Formula  Symmetry  Method  Atomic volume [Å³/atom]
Mn2RuGa  #123  DFT (PBEsol)  12.9
Hf2GeSiO8  I-4  DFT (r2SCAN)  9.9